Calculated properties

Formula & Space group & System & Functional & Local magnetic moment on N [μB] \\
\hline
cubic Co & Fm-3m & interstitial nitrogen, 108-site supercell & r2SCAN & 0.03 \\